Calculations on the gas-phase ion-pair formation e⁻ + AlMe3 → AlMe2⁺ + CH3⁻ + e⁻ with ωB97M-V//ωB97X-D3(BJ) (remark: not checked against measurements) yield a 0 K thermochemical limit for the reaction of 9.57 eV.